Calculated properties

At the r2SCAN level, ScCu5 in F-43m shows a bulk modulus B of 135 GPa.

At the r2SCAN level, Mn3Fe2B2 in Amm2 shows a formation energy from the elements of -0.2 eV atom⁻¹.

At the diffusion Monte Carlo on cohesion (with LDA's fixed nodes, against r²SCAN) level, Ca3AsN in Pm-3m shows a diffusion Monte Carlo correction to the cohesive energy of -0.21 eV atom⁻¹.

At the r²SCAN+rVV10 level, MnPtO4 in P1 shows a density of 8.48 g/cm³, an E_compound − E_competing phases of 40 meV/atom and a cohesive energy (E_coh) of 4.83 eV atom⁻¹.

At the r2SCAN level, LiTaO3 in Pnna shows a net magnetization of 0.0 μB/atom.

According to r2SCAN, LiBaLuS3 in Cmcm has a formation energy from the elements of -2.2 eV atom⁻¹.

According to r2SCAN, Tb3GaO6 in Cmc21 (remark: 4f moments left out) has a net magnetization of 0.0 μB/atom.

At the r²SCAN+U level, Ni2MnO3 in P-3m1 shows a maximum on-site magnetic moment of 4.19 Bohr magnetons, a net magnetization of 0.00 T and a magnetic energy difference ΔE = E_other − E_FM (lowest-energy other order) of -100 meV per magnetic atom.

According to r2SCAN, KBaCuMn2S4 in Cmme has a calculated minimum vertical gap between the valence and conduction bands of 1.13 eV.

According to r2SCAN, Zr5Sn3Ge in P63/mcm has a net magnetization of 0.0 μB/atom.

According to r2SCAN, Co2IO6 in R3 has a formation energy from the elements of -0.8 eV atom⁻¹.

According to r2SCAN, Y3Ni2RuGa3 in P-62m has a bulk modulus B of 106 GPa.

According to r2SCAN, Sc2Pd6B in P4/mmm has a formation energy from the elements of -0.8 eV atom⁻¹.

According to HSEsol, Cu2CdHfTe4 in I-42m has a net magnetization of 0.0 μB/atom.

According to PBE, Ag2Be3S4 in P-4m2 has a density of 4.39 g/cm³, an E_compound − E_competing phases of 139 meV/atom and a cohesive energy (E_coh) of 3.76 eV atom⁻¹.

At the r2SCAN level, BaPd2P2 in P4/mmm shows a density of 6.53 g/cm³, an E_compound − E_competing phases of -10 meV/atom, a cohesive energy (E_coh) of 4.31 eV atom⁻¹ and a density of states at the Fermi energy of 0.20 per eV per atom.